Calculations on perovskite MnVO3 (Pnma) with r²SCAN yield a phonon mean free path at which the normalized cumulative κ_L reaches 0.5 (BTE with r2SCAN, T = 300 K) of 13.2 nm and a r2SCAN BTE 4ph share of heat-carrying phonon scattering at T = 300 K of 13.0 %. With r2SCAN+rVV10, we obtain for Bi8Te3 (R-3m) a phonon mean free path at which the normalized cumulative κ_L reaches 0.5 (BTE with r2SCAN, T = 300 K) of 16.6 nm and a r2SCAN BTE 4ph share of heat-carrying phonon scattering at T = 300 K of 22.5 %. Calculations on CrGeO4 (No. 109) with r²SCAN yield a phonon mean free path at which the normalized cumulative κ_L reaches 0.5 (BTE with r2SCAN, T = 300 K) of 66.1 nm, a r2SCAN BTE 4ph share of heat-carrying phonon scattering at T = 300 K of 2.2 % and a r2SCAN isotope effect P = (κ_pure − κ_nat)/κ_nat on the lattice thermal conductivity at 300 K of 2.47 %. With r2SCAN+rVV10, we obtain for CdIn4Sb4S (R3m) a phonon mean free path at which the normalized cumulative κ_L reaches 0.5 (BTE with r2SCAN, T = 300 K) of 128.5 nm and a r2SCAN BTE 4ph share of heat-carrying phonon scattering at T = 300 K of 25.4 %.